Computed values

We ran MACE-MPA-0 (machine-learned potential) on MnFeAu$_8$Zn$_6$ (space group I4/mmm) and found that its polycrystalline shear wave velocity is 1.140 km s⁻¹ and its elastic-constant Debye temperature T$_D$ is 152.6 K.